{"compound": "CaPb2Ti3O9", "space_group": "P4mm, No. 99", "method": "GGA-PBEsol", "formation energy [eV/atom]": -2.68}
{"compound": "W2Mo2Ge3Si5", "space_group": "Amm2", "method": "GGA-PBEsol", "formation energy [eV/atom]": -0.35}
{"compound": "CuInF4", "space_group": "Cmmm, No. 65", "method": "GGA-PBE", "lowest optical phonon at the zone centre (negative if imaginary) [cm⁻¹]": 55.88}
{"compound": "MAX-phase Ti2CGa", "method": "DFT-LDA", "density of states within about 0.2 eV of the Fermi level [states/eV per atom]": 0.350}
{"compound": "LiPd7", "space_group": "Fm-3m, No. 225", "method": "DFT-LDA", "remark": "doubtful", "density of states within about 0.2 eV of the Fermi level [states/eV per atom]": 1.321}
{"compound": "InGaSe2", "space_group": "I222, No. 23", "system": "+3.6% biaxial strain in the (001) plane", "method": "GGA-PBEsol", "volume [Å³/atom]": 25.5}
{"compound": "Ba2LaSbO6", "space_group": "R-3, No. 148", "method": "MACE-MPA-0 (machine-learned potential)", "elastic constant C44 [GPa]": 48.53}
{"compound": "CrPd3Co2O6", "space_group": "C2/m, No. 12", "method": "GGA-PBEsol", "density of states within about 0.4 eV of the Fermi level [states/eV per atom]": 0.373, "spin polarisation near the Fermi level [%]": 17.51, "largest spin moment on one atom [μB]": 2.160}
{"compound": "hcp Y", "method": "GGA-PBE", "lattice constant a [Å]": 3.655, "lattice constant c [Å]": 5.680, "density [g/cm³]": 4.494, "mean distance to the nearest neighbour [Å]": 3.538, "shortest distance from Y to its first shell of neighbours [Å]": 3.538, "longest distance from Y to its first shell of neighbours [Å]": 3.655, "measured": "a = 3.65, c = 5.73 Å (hcp, 298 K), density = 4.47 g/cm³ (hcp, 293 K)"}
{"compound": "In3GaO6", "space_group": "R3, No. 146", "system": "-1.2% biaxial strain in the (11-20) plane", "method": "GGA-PBEsol", "volume [Å³/atom]": 11.8}
{"compound": "MgZn4O5", "space_group": "Cm, No. 8", "system": "+2% biaxial strain in the (100) plane, other dimensions held", "method": "AM05", "electron effective mass [m_e]": 0.18}
{"compound": "Li2AgHF2", "space_group": "P-3m1, No. 164", "system": "+3% biaxial strain in the (0001) plane", "method": "WC", "theoretical band gap [eV]": 0.00}
{"compound": "karrooite (MgTi2O5)", "space_group": "Cmcm, No. 63", "system": "+2% biaxial strain in the (100) plane", "method": "GFN1-xTB (tight binding)", "remark": "doubtful", "electron effective mass [m_e]": 2.27}
{"compound": "Ga4PAsSb2", "space_group": "Cm, No. 8", "method": "GGA-PBEsol", "shortest distance from As to its first shell of neighbours [Å]": 2.462, "longest distance from As to its first shell of neighbours [Å]": 2.476}
{"compound": "LiNbO3-type TiFeO3", "system": "+2.25% biaxial strain in the (0001) plane, other dimensions held", "method": "DFT-LDA", "remark": "doubtful", "density of states within about 0.2 eV of the Fermi level [states/eV per atom]": 0.456, "spin polarisation near the Fermi level [%]": -100}
{"compound": "SiGe", "space_group": "R3m, No. 160", "method": "GGA-PBE", "formation energy [eV/atom]": 0.02}
{"compound": "HfPbTe2Se2", "system": "two-dimensional (2D) nanosheet", "method": "GGA-PBEsol", "density of states within about 0.2 eV of the Fermi level [states/eV per atom]": 0.365}
{"compound": "Mn2Co3O8", "space_group": "Cmce", "method": "PBE+U", "largest spin moment on one atom [μB]": 4.280}
{"compound": "BaMn2F8", "space_group": "I422", "method": "PBE+U", "largest spin moment on one atom [μB]": 3.840}
{"compound": "In4AlAs5", "space_group": "Cm, No. 8", "system": "-1.5% uniaxial strain along [010]", "method": "GGA-PBEsol", "energy relative to the unstrained cell [meV/atom]": 1.516, "uniaxial stress, positive in tension [GPa]": -1.190}
{"compound": "cubic SrSnO3", "space_group": "Pm-3m, No. 221", "method": "GGA-PBE", "static dielectric constant": 90.1, "measured": "SrSnO3 (perovskite, Pnma): static permittivity = 18 (ceramic, 293 K, at 1 MHz)"}
{"compound": "CsCl-type CoSi", "space_group": "Pm-3m", "system": "+3.6% biaxial strain in the (111) plane", "method": "GGA-PBE", "density of states within about 0.2 eV of the Fermi level [states/eV per atom]": 0.830, "mean Fermi velocity [10⁵ m/s]": 2.420, "spin polarisation near the Fermi level [%]": -58.77, "largest spin moment on one atom [μB]": 0.620, "energy relative to the unstrained cell [meV/atom]": 23.52, "mean in-plane stress, positive in tension [GPa]": 9.707}
{"compound": "CO2", "space_group": "P6222, No. 180", "method": "PW91", "theoretical band gap [eV]": 6.31}
{"compound": "Sc2GaAlS6", "space_group": "Cm, No. 8", "method": "HSEsol", "theoretical smallest direct gap [eV]": 1.686}